Calculated properties

Crystal & Symmetry & Case & Method & Total energy in the local density approximation minus that of the lower structure in the attempt's report [meV per atom] \\
\hline
alpha-titanium monoxide & - & compare: structure & LDA against the same structure relaxed again & 70 \\
Ca3MnN3 & P63/m & compare: structure & LDA against the same structure relaxed again & 22 \\